Computed values

Task: estimate the r2SCAN+D3(BJ) result for Zr$_2$HfS$_3$Se$_3$ [No. 156].
Answer: m$_e$* 0.62 m_e

Task: estimate the DSH result for PSe$_2$ [No. 5].
Answer: calculated electronic band gap 2.02 eV

Q: What does HISS give for Pb$_3$ZnS$_4$ (lead zinc sulfide) [No. 123]?
A: The calculated minimum direct band gap is 0.907 eV, the direction-averaged hole mass m$_h$ (harmonic mean) is 0.161 m_e, the G$_{VRH}$ is 25.91 GPa, the polycrystalline Young's modulus (Hill) is 66.46 GPa, the C11 is 96.16 GPa and the C12 is 49.40 GPa.

Task: estimate the r2SCAN+D3(BJ) result for Al$_2$Zn$_2$Se$_3$Te$_2$ [No. 164].
Answer: softest optical mode frequency at q = 0 (negative if unstable) -88.63 cm^-1